Simulation summary

r²SCAN with HSE06 band edges predicts that a hydrogen interstitial (Hᵢ) in cubic BaF₂ in Fm3̄m (growth conditions most conducive to defect formation) has a formation energy ΔEf with the Fermi level at the center of the bandgap of 1.34 eV.